Computed values

formula, space group, system, functional, result
intermetallic MoPdNi₄, F4̄3m, -, EAM (force field), lowest optical-branch frequency at the BZ center (negative for an imaginary mode) 61.09 cm-1
intermetallic Ni₄NbWAl₆, C2/m, -, HSE06, θ_D^el 477.3 K
Hf1 N2 S1 Ti1, I4mm, ε_biax = -1% in the (001) plane, PET-OMAD-S (machine-learned potential), mean atomic volume 17.8 Å^3/atom
intermetallic HfZr₂, P6̄m2, -, PBEsol, formation energy from the elements 0.03 eV per atom
Mg3Zr2, R-3m, "+3% biaxial strain in the (0001) plane, other dimensions held", PBEsol, lowest optical-branch frequency at the BZ center (negative for an imaginary mode) 63.27 cm-1
Ba2 S1 Te1, P4/mmm, -, PBEsol, mean atomic volume 37.3 Å^3/atom
Ba2LaNbO6, C2/m, "+2% uniaxial strain along [010], other dimensions held", HSE06, calculated band gap 4.53 eV
tantalum tetraboride (TaB₄), P6₃/mmc, -, HISS+SOC, mean atomic volume 8.6 Å^3/atom